Within r2SCAN on r2SCAN+rVV10 geometries, a C atom (in a molecule with no bond to the surface; bonded to 2 O and C) of intact adsorbed EtCOOH on (101)-oriented α-cristobalite SiO₂ with surface concentrations of 2.4 × 10¹⁴ OSi(CH3)3/cm² and 2.4 × 10¹⁴ OH/cm² (0.61 nm⁻² coverage) (remark: one of several forms of this termination; at best metastable, as a reacted form is lower; less sure, as electrons probably drifted into a level that the hole pulls down) is found to have a Q_Bader of C (final state, incl. core-hole charge) of 0.50 e and an adsorbate Bader electron gain in the core-hole state (overstates charge transfer) of 0.12.
Within r2SCAN on r2SCAN+rVV10 geometries, a C atom (in C9H24HfN3; bonded to 2 H, N and C; one of 3 alike) of the adsorbed product of the step O-H* + Hf(NEtMe)4 → O-Hf(NEtMe)3* + HNEtMe on hydroxylated hexagonal La₂O₃(0001) surface at a coverage of 10.0 OH nm⁻² (0.83 nm⁻² coverage) (remark: one of several forms of this termination; the surface is metastable, as it has a lower form; the product may have lower forms; a little less sure, as it converged slowly) is found to have a Q_Bader of C (final state, incl. core-hole charge) of -0.72 e and an adsorbate Bader electron gain in the core-hole state (overstates charge transfer) of 0.11.